Within r2SCAN+rVV10, the (0001) face of CsTaBr₆ [R3̄] is found to have a surface energy per unit area of 0.22 J m⁻².